First-principles data

ScZrSnC(11-20) slab in P-6m2, hexagonal, 6.7 Å film / LDA / WF 3.34 eV